Simulation summary

r2SCAN+SOC gives AgTlTe2 (C2/m) a DOS within ~0.4 eV of EF of 0.624 states/eV per atom.
DFT-r2SCAN predicts that Fe6ZnGe (P4/mmm) has a cell volume per atom of 12 Å³ per atom.
DFT-HSE06 predicts that Sr2SnSiGe (Pm) has a cell volume per atom of 28 Å³ per atom.
PET-MAD-S 1.6 (machine-learned potential) predicts that BaMgAg2Al (I-4m2) has an E_f of -0.2 eV atom⁻¹.
DFT-HSE06 predicts that CuCdAs (P6_3mc) (remark: without LO-TO splitting) has a highest-frequency Γ mode without LO–TO splitting of 200 1/cm.
HLE16 predicts that Ba2CaSiO (C2/m) (remark: doubtful: the gap is so narrow that the bands may be inverted) has an effective mass of electrons of 0.44 mₑ.
DFT (LDA) gives LiScC (F-43m) a reciprocal of the direction-averaged inverse hole effective mass of 0.942 mₑ.
DFT-PBEsol gives Mn3HgS3Te (Pmm2) (remark: not the ground state) an E_f of -0.2 eV atom⁻¹.